formula & symmetry & theory & total magnetic moment per atom [Bohr magnetons per atom] \\
\hline
SrCaTl4In2 & I4/mmm & r2SCAN & 0.00 \\